First-principles data

PBEsol predicts that Ti3AlCrN5 (space group Cm) has a mean atomic volume of 8.9 Å3/atom.
PBEsol predicts that the (11-20) surface of wurtzite CdTe (space group P6_3mc) (9.2 Å thick film) has a CBM depth below vacuum of 3.74 eV. Experimentally, CdTe (F-43m) has an electron affinity of 4.28 eV (p-type).
PBE predicts that a Bi_{Zr} center (site 1 of 2) in ordered Hf0.25Zr0.75O2 (space group I-42m) (16.7% Bi doping) has a total magnetic moment per cell of 0.999 μ_B and a maximum spin magnetic moment on a single atom of 0.166 μ_B.
PBEsol gives ScAl3O6 (space group R3) an arithmetic mean of the Voigt and Reuss shear moduli of 120.0 GPa, a Hill Young's modulus E_H of 304.4 GPa, a C11 of 411.6 GPa, a C12 of 172.0 GPa, a C13 of 115.9 GPa and a C33 of 355.3 GPa.
PBE gives the (10-10) surface of V2AlC MAX phase (space group P6_3/mmc) (5.0 Å thick film) a work function φ of 4.27 eV.
LDA gives 4Hc-TaSe2 (remark: doubtful: it includes the strain energy of another functional's geometry) a formation energy from the elements of -0.83 eV per atom.
PET-OMAD-S (machine-learned potential) predicts that Cu2AsBr (space group P3m1) has a formation energy from the elements of 0.02 eV per atom.
SevenNet-0 (machine-learned potential) predicts that YScTaNbO8 (space group P2) has an arithmetic mean of the Voigt and Reuss shear moduli of 48.33 GPa, a Hill Young's modulus E_H of 129.8 GPa, a maximum zone-centre vibrational frequency of the computational cell of 779.3 cm^-1, a VRH Poisson's ratio of 0.343, a polycrystalline longitudinal elastic wave velocity v_l of 5.870 km/s and a speed of sound (shear waves, polycrystal) of 2.872 km/s.